Simulation summary

LiY3SiS7 (space group P6_3)
functional: r²SCAN
calculated bandgap energy: 2.68 eV

Au2Zn4Ga (space group C2/m)
functional: r²SCAN
calculated bandgap energy: 0.00 eV